Simulation summary

Formula	Space group	System	Method	Result
Ca2NCl	R-3m, #166	-2% strain applied along the [0001] axis	PBE+D3(BJ)	strain energy 2.484 meV per atom; uniaxial stress (tension positive) -2.150 GPa
NbZr2TaSi4	Pmmm, #47	-	DFT-PBE	DOS near EF (about ±0.2 eV) 0.529 states/eV per atom